Simulation summary

Crystal; Case; Functional; Lowest zone-center optical phonon frequency (negative if imaginary) [cm⁻¹]
CdCl2; two-dimensional structure, biaxial strain ε∥ = +0.8%; SevenNet-0 (machine-learned potential); 107.5